{"formula": "(110) ordered Zr0.5Ti0.5O2 surface", "sg": "No. 12", "case": "11.0 Å film", "xc": "LDA", "electron affinity [eV]": 4.08}
{"formula": "Janus PtSSe", "sg": "No. 156", "case": "2D form, 2 layers", "xc": "PBEsol", "remark": "doubtful", "electron affinity [eV]": 5.21}
{"formula": "(110) cubic K3Sb surface", "sg": "No. 225", "case": "5.9 Å film", "xc": "HSE06@PBE", "electron affinity [eV]": 1.88, "experiment": "K3Sb (cubic, Fm-3m): electron affinity = 0.9 eV (p-type)"}
{"formula": "Cd3ZnSe4", "sg": "Cm", "case": "(010) surface, 6.3 Å film", "xc": "HSE06@PBE", "electron affinity [eV]": 3.73}
{"formula": "(010) GeN4SiSn surface", "sg": "No. 11", "case": "7.9 Å film", "xc": "PBE+D3(BJ)", "electron affinity [eV]": 5.37}
{"formula": "GaTe", "sg": "No. 160", "case": "2D form, 2 layers", "xc": "rSCAN", "electron affinity [eV]": 3.92}
{"formula": "zinc-blende GaAs", "sg": "F-43m", "case": "(110) surface, 6.1 Å film", "xc": "PBE", "electron affinity [eV]": 4.66, "experiment": "electron affinity = 4.07 eV (single crystal, (110) face, photoelectric threshold minus gap)"}
{"formula": "SiO2", "sg": "Pna21", "case": "(010) surface, 14.2 Å film", "xc": "LDA", "electron affinity [eV]": 4.10, "experiment": "SiO2 (amorphous): electron affinity = 0.9 eV (298 K)"}
{"formula": "MgZn2O3", "sg": "P3m1", "case": "(11-20) surface, 4.9 Å film", "xc": "PBE+D3(BJ)", "electron affinity [eV]": 3.75}
{"formula": "ZrO2", "sg": "Pnma", "case": "(010) surface, 6.8 Å film", "xc": "AM05", "electron affinity [eV]": 2.06, "experiment": "ZrO2 (phase not stated): electron affinity = 2.5 eV"}
{"formula": "hexagonal Y2O2S", "sg": "P-3m1", "case": "(11-20) surface, 3.8 Å film", "xc": "vdW-DF-cx", "electron affinity [eV]": 2.03}
{"formula": "ordered MoS1.5Se0.5", "case": "2D form", "xc": "HSE06", "remark": "doubtful", "electron affinity [eV]": 3.92}
{"formula": "(010) Ga2InSb3 surface", "sg": "No. 44", "case": "20.2 Å film", "xc": "HSE06", "electron affinity [eV]": 3.98}
{"formula": "ordered SnSe0.5Te0.5", "sg": "No. 11", "case": "2D form, 1 layer", "xc": "HSE06@PBE", "electron affinity [eV]": 3.17}
{"formula": "BiCaFS2", "sg": "No. 129", "case": "2D form, 1 layer", "xc": "PBE+D3(BJ)", "electron affinity [eV]": 4.15}
{"formula": "Mo2S6W", "sg": "No. 8", "case": "2D form, 1 layer", "xc": "HSE06", "electron affinity [eV]": 4.02}
{"formula": "ordered GaSe0.5S0.5", "sg": "No. 160", "case": "2D form, 2 layers", "xc": "RPBE+D3(BJ)", "remark": "doubtful", "electron affinity [eV]": 4.08}
{"formula": "AlSe", "sg": "No. 12", "case": "2D form, 1 layer", "xc": "PBE0@PBE", "electron affinity [eV]": 2.86}
{"formula": "GaN", "case": "film, in (110) orientation,, about 11 Å thick", "xc": "PBE", "electron affinity [eV]": 4.16}
{"formula": "(11-20) Al2O3 surface", "sg": "No. 160", "case": "7.6 Å film", "xc": "HSE06@PBE", "electron affinity [eV]": 3.07, "experiment": "Al2O3 (phase not stated): electron affinity = 1.35 eV"}
{"formula": "(001) Si-I surface", "case": "5.4 Å film, hydrogen-capped", "xc": "PBEsol", "electron affinity [eV]": 3.45}
{"formula": "(010) AlAsGaP surface", "sg": "No. 26", "case": "6.8 Å film", "xc": "PBE", "electron affinity [eV]": 3.80}
{"formula": "O2PbSn", "sg": "No. 99", "case": "2D form, 1 layer", "xc": "rev-vdW-DF2", "remark": "doubtful", "electron affinity [eV]": 3.40}
{"formula": "(100) BiSbSe3 surface", "sg": "No. 62", "case": "11.6 Å film", "xc": "r²SCAN", "electron affinity [eV]": 4.33}